DFT results

With PBEsol+D3(BJ), we obtain for the (111) surface of PuGe3 (Pm-3m) (7.2 Å film) (remark: not the ground state) an electron work function of 4.02 eV.

Calculations on a neutral Ta vacancy (site 3 of 3) in Ta3TiV2C6 (P3m1) (48-atom cell, from the pure elements) with HSE06 (remark: doubtful: it includes the strain energy of another functional's geometry) yield a defect formation energy of 4.33 eV.

Calculations on intermetallic BaSrZnAl(11-20) (R3m, no. 160) (film 8.9 angstroms in thickness) with HSE06 yield a calculated band-gap energy of 0.00 eV.

With PBEsol, we obtain for P_N (next to 5 Ti and 1 V) in Ti₅VC₃N₃ (Pm, no. 6) (1-in-6 replacement) a density of states within about 0.4 eV of the Fermi energy of 0.369 states/eV per atom.

Calculations on TlMo₂O₂Cl₇ (P-1, no. 2) with TASK yield a max. atomic spin moment m_s of 0.991 μB.

With MACE-MPA-0 (machine-learned potential), we obtain for strontium rhodium palladium phosphide (SrRhPdP₂) (I-4m2, no. 119) a formation enthalpy of -0.83 eV/atom.

With r²SCAN, we obtain for a (010) slab of manganese aluminum silicide (Mn₂Al₃Si₂) (Cm, no. 8) (film 7.5 angstroms in thickness) (remark: doubtful) an electron work function of 4.29 eV.

With r²SCAN, we obtain for P substituting for O (site 3 of 6) in Bi2S3O12 (C2/c) (1 in 24) a cell spin magnetic moment of 1 μB and a max. atomic spin moment m_s of 0.423 μB.

Calculations on a (001) slab of rubidium potassium sulfide (RbKS) (Pnma, no. 62) (film 9.4 angstroms in thickness) with HSE06 yield an electron affinity of 0.93 eV.

With PBEsol, we obtain for the (100) surface of TaPd2Au6 (C2/m) (11.7 Å film) a surface energy of 1.22 J m-2.

With MS-PBEl, we obtain for the (101) surface of Fe3Pt2Pd (P4/mmm) (10.4 Å film) a density of states within about 0.2 eV of the Fermi energy of 0.684 states/eV per atom, a spin polarisation of the electronic states near the Fermi level of -50.38 % and a max. atomic spin moment m_s of 3.192 μB.

Calculations on ordered Ta₂W₂.₅Mo₀.₅(110) (P4/mmm, no. 123) (film 4.5 angstroms in thickness) with r²SCAN yield a surface energy of 3.18 J m-2.

Calculations on intermetallic Ru₃Ir(100) (Pmmn, no. 59) (film 4.3 angstroms in thickness) with PBEsol yield a density of states within about 0.2 eV of the Fermi energy of 1.513 states/eV per atom.

Calculations on Pd_Ir in cesium barium iridium hydride (CsBaIrH₆) (F-43m, no. 216) (1-in-8 replacement) with r²SCAN yield a lattice parameter along the a axis of 8.385 Å, an average nearest-neighbor distance at the 6-coordinate dopant site of 1.676 Å and a volume change per atom of 0.253 %.

Calculations on V_Pt (q = 0) (next to 2 Al and 10 Pt) in intermetallic Pt₇Al (Fm-3m, no. 225) (32-atom host supercell) with LDA yield a density of states within about 0.4 eV of the Fermi energy of 0.988 states/eV per atom.

With PBEsol, we obtain for intermetallic Mn₂Co₃PtNi₂ (Cmmm, no. 65) a ν_VRH of 0.263, a longitudinal acoustic velocity (polycrystalline average) of 5.784 km s⁻¹, a polycrystalline shear wave velocity of 3.280 km s⁻¹ and a Debye temperature derived from elastic moduli of 485.8 K.

Calculations on a neutral Pd vacancy in WPdNi6 (P4/mmm) (32-atom cell) with PBEsol+DMFT yield a largest paramagnetic-state d-shell local moment at long times of 0.373 μB and a largest equal-time local magnetic moment of any d shell of 1.045 μB.

With MVS, we obtain for KAlSeS (C2, no. 5) a CBM effective mass of 0.34 m0.

With HSE06, we obtain for Li substituting for B in wurtzite BP (P63mc) (1 in 24) (remark: doubtful: it includes the strain energy of another functional's geometry) a substitution energy of 4.42 eV.

With HSE06, we obtain for Pd3Au3Ag3In5Sn (R3) (remark: doubtful: the cell and its end members may not have kept one structure) an excess enthalpy over a mechanical mixture of P3m1 PdAuAgSn₂ and P3m1 PdAuAgIn₂ of -11.03 meV per atom.

With r²SCAN, we obtain for intermetallic HfRuGa (P-62m, no. 189) a density of states within about 0.2 eV of the Fermi energy of 0.263 states/eV per atom.

With r²SCAN, we obtain for Pb_Pd in intermetallic PdAl₂ (Fm-3m, no. 225) (1-in-16 replacement) a lattice parameter along the a axis of 5.942 Å, an average nearest-neighbor distance at the 8-coordinate dopant site of 2.831 Å and a volume change per atom of 2.069 %.

Calculations on intermetallic VW₂(001) (I4/mmm, no. 139) (film 18.5 angstroms in thickness) with PBEsol yield a density of states within about 0.2 eV of the Fermi energy of 0.940 states/eV per atom.

Calculations on calcium platinum oxide (CaPtO₃) (P6₃22, no. 182) with HSE06 yield a calculated band-gap energy of 3.85 eV.